Computed values

Compound & Symmetry & Functional & Result \\
\hline
CaMnSiO4 & Cmcm, no. 63 & r2SCAN+U & hole effective mass along the c axis 1.4 m_e; hole effective mass along [100] 14 m_e; mh* (∥ b) 25 m_e \\
ytterbium(II) iodide & P-3m1, no. 164 & r2SCAN+rVV10 & conduction-band density-of-states effective mass 1.7 m_e; NC (300 K) 5.5e+19 cm⁻³; energy separation to the next conduction band 1.72 eV; mh 39 m_e; DOS effective mass m*_DOS (holes) 39 m_e; effective density of states in the valence band at 300 K 6e+21 cm⁻³ \\
La3Ag5Zn6 & Immm, no. 71 & r2SCAN & number of electrons in occupied 5d states per La atom 2.7; barycentre of the filled part of the La 5d band referenced to the Fermi energy -2.11 eV; number of electrons in occupied 4f states per La atom 0.2; barycentre of the filled part of the La 4f band referenced to the Fermi energy -1.56 eV; number of electrons in occupied 4d states per Ag atom 9.8; barycentre of the filled part of the Ag 4d band referenced to the Fermi energy -5.15 eV \\
Mg3Ru2ZnSn3 & P-62m, no. 189 & r2SCAN & V/N 17.8 Å3/atom \\
La4SbAsSe2 & P2/m, no. 10 & r2SCAN+rVV10 & barycentre of the filled part of the Se 4p band referenced to the Fermi energy -4.25 eV \\
MgZr2F10 & C2/c & HSE06 & calculated smallest direct band-gap energy Eg,dir 8.24 eV; calculated band-gap energy (incl. SOC) 8.24 eV \\
MgCo3Ga2 & P4/mmm & r2SCAN & V/N 12.5 Å3/atom \\
C40H28N2NiO6 & P-1, no. 2 & r2SCAN+rVV10 & me* 2.40 m_e \\